First-principles data

[r²SCAN] AuNi₂Zn₃Zr₃ [P6̄2m, No. 189]: Zr-site Vzz = 2.55 ×10²¹ V/m², zirconium electric field gradient (EFG) asymmetry parameter = 0.27, magnitude of the Zr quadrupole coupling constant = 10.8 MHz, max. NQR freq. (Zr) = 3.21 MHz, Ni-site Vzz = 6.89 ×10²¹ V/m², nickel electric field gradient (EFG) asymmetry parameter = 0.00
[r²SCAN] AlFe₃ [P6₃/mmc, No. 194]: Fe-site Vzz = 2.67 ×10²¹ V/m², iron electric field gradient (EFG) asymmetry parameter = 0.33, Al-site Vzz = 0.15 ×10²¹ V/m², aluminum electric field gradient (EFG) asymmetry parameter = 0.00, magnitude of the Al quadrupole coupling constant = 0.543 MHz, max. NQR freq. (Al) = 0.163 MHz
[r2SCAN+rVV10] C₄HClN₂S₂ [P2₁/c, No. 14]: H-site Vzz = 2.77 ×10²¹ V/m², hydrogen electric field gradient (EFG) asymmetry parameter = 0.12, magnitude of the H quadrupole coupling constant = 0.191 MHz, max. NQR freq. (H) = 0.149 MHz, Cl-site Vzz = 36.2 ×10²¹ V/m², chlorine electric field gradient (EFG) asymmetry parameter = 0.15
[r²SCAN] Ag₄CaIn₆ [I4̄2m, No. 121]: Ca-site Vzz = 1.30 ×10²¹ V/m², calcium electric field gradient (EFG) asymmetry parameter = 0.00, magnitude of the Ca quadrupole coupling constant = 1.28 MHz, max. NQR freq. (Ca) = 0.274 MHz, Ag-site Vzz = -2.34 ×10²¹ V/m², silver electric field gradient (EFG) asymmetry parameter = 0.89
[r2SCAN+U] F₈NpRb₂Tl [I4̄m2, No. 119]: Tl-site Vzz = -3.02 ×10²¹ V/m², thallium electric field gradient (EFG) asymmetry parameter = 0.00, F-site Vzz = 6.85 ×10²¹ V/m², fluorine electric field gradient (EFG) asymmetry parameter = 0.30
[r²SCAN] AuGaGe [P6₃mc, No. 186]: Ga-site Vzz = -0.58 ×10²¹ V/m², gallium electric field gradient (EFG) asymmetry parameter = 0.00, magnitude of the Ga quadrupole coupling constant = 2.42 MHz, max. NQR freq. (Ga) = 1.21 MHz, Ge-site Vzz = -2.28 ×10²¹ V/m², germanium electric field gradient (EFG) asymmetry parameter = 0.00
[r²SCAN] ordered Ta₀.₅Nb₁.₅Ga [Cmmm, No. 65]: Ta-site Vzz = 7.91 ×10²¹ V/m², tantalum electric field gradient (EFG) asymmetry parameter = 0.70, magnitude of the Ta quadrupole coupling constant = 606 MHz, max. NQR freq. (Ta) = 123 MHz, Ga-site Vzz = -1.82 ×10²¹ V/m², gallium electric field gradient (EFG) asymmetry parameter = 0.09
[r²SCAN] CsF₆HgRh [P312, No. 149]: Cs-site Vzz = -8.55 ×10²¹ V/m², cesium electric field gradient (EFG) asymmetry parameter = 0.00, magnitude of the Cs quadrupole coupling constant = 0.709 MHz, max. NQR freq. (Cs) = 0.152 MHz, Rh-site Vzz = -1.73 ×10²¹ V/m², rhodium electric field gradient (EFG) asymmetry parameter = 0.00
[r2SCAN+rVV10] CdHg₂Se₃ [Cc, No. 9]: Cd-site Vzz = -0.31 ×10²¹ V/m², cadmium electric field gradient (EFG) asymmetry parameter = 0.17
[r²SCAN] Y4GeS3 [I4/mmm]: Ge-site Vzz = -1.77 ×10²¹ V/m², germanium electric field gradient (EFG) asymmetry parameter = 0.00, magnitude of the Ge quadrupole coupling constant = 8.37 MHz, max. NQR freq. (Ge) = 1.39 MHz
[r²SCAN] Al₂Nb₅Sb [I4/mcm, No. 140]: Al-site Vzz = 0.91 ×10²¹ V/m², aluminum electric field gradient (EFG) asymmetry parameter = 0.52, magnitude of the Al quadrupole coupling constant = 3.22 MHz, max. NQR freq. (Al) = 0.923 MHz, Sb-site Vzz = 7.57 ×10²¹ V/m², antimony electric field gradient (EFG) asymmetry parameter = 0.00
[r2SCAN+rVV10] InSnBr3 [R-3]: In-site Vzz = -2.75 ×10²¹ V/m², indium electric field gradient (EFG) asymmetry parameter = 0.00, magnitude of the In quadrupole coupling constant = 51.3 MHz, max. NQR freq. (In) = 8.54 MHz, Sn-site Vzz = -10.0 ×10²¹ V/m², tin electric field gradient (EFG) asymmetry parameter = 0.00
[r²SCAN] Ca₃Ga₄Ni₂ [C2/m, No. 12]: Ni-site Vzz = -0.97 ×10²¹ V/m², nickel electric field gradient (EFG) asymmetry parameter = 0.76, magnitude of the Ni quadrupole coupling constant = 3.80 MHz, max. NQR freq. (Ni) = 2.07 MHz
[r²SCAN] Ag₆Al₂Y [P4/mmm, No. 123]: Y-site Vzz = 4.04 ×10²¹ V/m², yttrium electric field gradient (EFG) asymmetry parameter = 0.00, Al-site Vzz = -0.31 ×10²¹ V/m², aluminum electric field gradient (EFG) asymmetry parameter = 0.00, magnitude of the Al quadrupole coupling constant = 1.11 MHz, max. NQR freq. (Al) = 0.332 MHz
[r²SCAN] Ru₂YZr [P4/mmm, No. 123]: Ru-site Vzz = 0.59 ×10²¹ V/m², ruthenium electric field gradient (EFG) asymmetry parameter = 0.00, magnitude of the Ru quadrupole coupling constant = 6.55 MHz, max. NQR freq. (Ru) = 1.96 MHz
[r²SCAN] InO₆RhTe [P3̄1c, No. 163]: Te-site Vzz = 4.92 ×10²¹ V/m², tellurium electric field gradient (EFG) asymmetry parameter = 0.00, O-site Vzz = -13.3 ×10²¹ V/m², oxygen electric field gradient (EFG) asymmetry parameter = 0.44, magnitude of the O quadrupole coupling constant = 8.23 MHz, max. NQR freq. (O) = 2.38 MHz
[r²SCAN] As₄Cu₄La₃O₂ [I4/mmm, No. 139]: Cu-site Vzz = -3.98 ×10²¹ V/m², copper electric field gradient (EFG) asymmetry parameter = 0.47, magnitude of the Cu quadrupole coupling constant = 21.2 MHz, max. NQR freq. (Cu) = 11.0 MHz, O-site Vzz = 0.64 ×10²¹ V/m², oxygen electric field gradient (EFG) asymmetry parameter = 0.00
[r²SCAN] CCaRu₂Zn₂ [P4/mmm, No. 123]: Ca-site Vzz = -1.59 ×10²¹ V/m², calcium electric field gradient (EFG) asymmetry parameter = 0.00, magnitude of the Ca quadrupole coupling constant = 1.57 MHz, max. NQR freq. (Ca) = 0.336 MHz, Ru-site Vzz = 11.5 ×10²¹ V/m², ruthenium electric field gradient (EFG) asymmetry parameter = 0.18
[r²SCAN] BaPt₂SbSn [P2₁/m, No. 11]: Sb-site Vzz = 5.72 ×10²¹ V/m², antimony electric field gradient (EFG) asymmetry parameter = 0.09, magnitude of the Sb quadrupole coupling constant = 75.1 MHz, max. NQR freq. (Sb) = 22.5 MHz
[r²SCAN] BeNNa [Cmce, No. 64]: Na-site Vzz = -0.28 ×10²¹ V/m², sodium electric field gradient (EFG) asymmetry parameter = 0.17, magnitude of the Na quadrupole coupling constant = 0.706 MHz, max. NQR freq. (Na) = 0.354 MHz, Be-site Vzz = 1.25 ×10²¹ V/m², beryllium electric field gradient (EFG) asymmetry parameter = 0.15
[r²SCAN] Ni2RhPd [Pmmm]: Pd-site Vzz = 1.04 ×10²¹ V/m², palladium electric field gradient (EFG) asymmetry parameter = 0.60, magnitude of the Pd quadrupole coupling constant = 16.6 MHz, max. NQR freq. (Pd) = 4.70 MHz
[r2SCAN+rVV10] Ni5AsSe2 [I4/mmm]: As-site Vzz = -0.67 ×10²¹ V/m², arsenic electric field gradient (EFG) asymmetry parameter = 0.00, magnitude of the As quadrupole coupling constant = 5.04 MHz, max. NQR freq. (As) = 2.52 MHz, Se-site Vzz = -0.73 ×10²¹ V/m², selenium electric field gradient (EFG) asymmetry parameter = 0.00
[r²SCAN] Cs3SrCd2F9 [P-3m1]: Sr-site Vzz = -0.98 ×10²¹ V/m², strontium electric field gradient (EFG) asymmetry parameter = 0.00, magnitude of the Sr quadrupole coupling constant = 7.23 MHz, max. NQR freq. (Sr) = 1.20 MHz, Cd-site Vzz = 0.30 ×10²¹ V/m², cadmium electric field gradient (EFG) asymmetry parameter = 0.00
[r²SCAN] O₈TlV₂Y [I4̄m2, No. 119]: Tl-site Vzz = 12.3 ×10²¹ V/m², thallium electric field gradient (EFG) asymmetry parameter = 0.00, Y-site Vzz = 7.34 ×10²¹ V/m², yttrium electric field gradient (EFG) asymmetry parameter = 0.00
[r²SCAN] Ge₄La₃Ru₂ [C2/m, No. 12]: Ru-site Vzz = 2.41 ×10²¹ V/m², ruthenium electric field gradient (EFG) asymmetry parameter = 0.00, magnitude of the Ru quadrupole coupling constant = 26.8 MHz, max. NQR freq. (Ru) = 8.04 MHz
[r2SCAN+U+rVV10] F₃H₂O₂PbV [P1̄, No. 2]: Pb-site Vzz = -13.3 ×10²¹ V/m², lead electric field gradient (EFG) asymmetry parameter = 0.80, V-site Vzz = -7.93 ×10²¹ V/m², vanadium electric field gradient (EFG) asymmetry parameter = 0.08, magnitude of the V quadrupole coupling constant = 9.97 MHz, max. NQR freq. (V) = 2.13 MHz
[r²SCAN] AgLaZn₃ [P6₃/mmc, No. 194]: La-site Vzz = -0.82 ×10²¹ V/m², lanthanum electric field gradient (EFG) asymmetry parameter = 0.00, magnitude of the La quadrupole coupling constant = 4.09 MHz, max. NQR freq. (La) = 0.876 MHz, Ag-site Vzz = -1.86 ×10²¹ V/m², silver electric field gradient (EFG) asymmetry parameter = 0.00
[r²SCAN] AmCaO₈V₂ [I4̄m2, No. 119]: Ca-site Vzz = 1.68 ×10²¹ V/m², calcium electric field gradient (EFG) asymmetry parameter = 0.00, magnitude of the Ca quadrupole coupling constant = 1.66 MHz, max. NQR freq. (Ca) = 0.356 MHz
[r2SCAN+rVV10] Cl₈Cs₃Hg₂Na [P3̄m1, No. 164]: Na-site Vzz = -0.44 ×10²¹ V/m², sodium electric field gradient (EFG) asymmetry parameter = 0.00, magnitude of the Na quadrupole coupling constant = 1.12 MHz, max. NQR freq. (Na) = 0.559 MHz
[r2SCAN+rVV10] Ba₂Br₂Te [P3̄m1, No. 164]: Br-site Vzz = -0.093 ×10²¹ V/m², bromine electric field gradient (EFG) asymmetry parameter = 0.00, magnitude of the Br quadrupole coupling constant = 0.691 MHz, max. NQR freq. (Br) = 0.346 MHz
[r²SCAN] Al₄La₂Pt₃Zn [P4̄m2, No. 115]: La-site Vzz = 7.88 ×10²¹ V/m², lanthanum electric field gradient (EFG) asymmetry parameter = 0.25, magnitude of the La quadrupole coupling constant = 39.2 MHz, max. NQR freq. (La) = 8.36 MHz, Zn-site Vzz = -3.04 ×10²¹ V/m², zinc electric field gradient (EFG) asymmetry parameter = 0.00
[r²SCAN] As₄HfMo [Cm, No. 8]: Hf-site Vzz = -8.05 ×10²¹ V/m², hafnium electric field gradient (EFG) asymmetry parameter = 0.24, magnitude of the Hf quadrupole coupling constant = 656 MHz, max. NQR freq. (Hf) = 140 MHz, Mo-site Vzz = -7.52 ×10²¹ V/m², molybdenum electric field gradient (EFG) asymmetry parameter = 0.74